optB88-vdW gives La3Y2LuSb3Bi3 (space group Cm) (remark: doubtful: it includes the strain energy of another functional's geometry) a formation energy referenced to the R3m phases of LaYSbBi and LaLuSbBi of 0.772 meV atom⁻¹.